We ran revPBE on Fe2CoNi [Fm-3m, cubic] and found that its magnetic moment is 1.99 μB per atom.

We ran LDA on Hf2TiVN4 [Cmmm] (+1% biaxial strain in the (001) plane) and found that its magnetic moment is 0.10 μB per atom.

We ran r²SCAN on Ti2W2Co5Ni [P4/mmm, tetragonal] and found that its magnetic moment is 0.68 μB per atom.

We ran PBE+D3(BJ) on W3ReSe8 [P-6m2] (+1.6% uniaxial strain along [11-20]) and found that its magnetic moment is 0.05 μB per atom.

We ran PBE on CeNO4 [I4_1/amd, tetragonal] and found that its magnetic moment is 0.17 μB per atom.

We ran PBE+U on RbCrSe2O6 [P63mc] and found that its magnetic moment is 0.30 μB per atom.

When MoVS4 [P-6m2, hexagonal] is calculated with PBE+D3(BJ), the magnetic moment is 0.12 μB per atom.

When Mn3CoCu2Al6 [P4/mmm, tetragonal] is calculated with LDA, the magnetic moment is 0.49 μB per atom.

When Fe4CoPt2Ni [Cm, monoclinic] ((001) in-plane biaxial strain of -2.25%) is calculated with optB88-vdW, the magnetic moment is 1.64 μB per atom.

We ran PBEsol on RuFe2Pd [P4/mmm, tetragonal] (under an applied pressure of 4 GPa) (remark: doubtful) and found that its magnetic moment is 0.00 μB per atom.

We ran PW91+U on SrFeCO2 [P4/mmm, tetragonal] (uniaxial ε_[001] = -4.5%, ε⊥ = 0) and found that its magnetic moment is 0.40 μB per atom.

When Ca3FeN3 [P6_3/m, hexagonal] is calculated with LDA, the magnetic moment is 0.00 μB per atom.

When Fe3CoTe4 [P-4m2, tetragonal] (ε_biax = +3% in the (001) plane, all other strains zero) is calculated with rev-vdW-DF2, the magnetic moment is 0.60 μB per atom.

When Hf2MnGa2Si [Pbcm, orthorhombic] is calculated with PBE, the magnetic moment is 0.00 μB per atom.

When ScBiFe2O6 [R3, rhombohedral] is calculated with RPBE, the magnetic moment is 0.60 μB per atom.

We ran WC on FeCo4Ni3 [P-4m2, tetragonal] and found that its magnetic moment is 1.38 μB per atom.